Calculated properties

| Crystal | Space group | Theory | Result | experiment |
|---|---|---|---|---|
| InF3 | Pm-3m | r2SCAN | density 4.03 g/cm³; energy above competing phases 18 meV/atom; cohesive energy 4.05 eV/atom | InF3 (R-3c): cohesive energy 4.31 eV per atom (heats of formation); InF3 (hexagonal, R-3c): density 4.39 g/cm³ (298 K) |
| B20 PtGa | - | r2SCAN | magnetic moment 0.00 μB/atom | - |